formula & space group & method & hole effective mass at 13° from [111] [mₑ] & hole effective mass at 20° from [1$\bar{1}$$\bar{1}$] [mₑ] & hole effective mass at 6° from [11$\bar{1}$] [mₑ] \\
\hline
CuPuH$_{2}$Cl$_{8}$ & P$\bar{1}$, #2 & r2SCAN+rVV10 & 2.0 & 9.4 & 24 \\